First-principles data

When GaAlN2 [P3m1] is calculated with DFT (PBE), the energy relative to the Pm structure is 3.49 meV/atom.
We ran r2SCAN meta-GGA on Ge₇Si [Amm2, no. 38] and found that its volume is 22.5 Å³ per atom.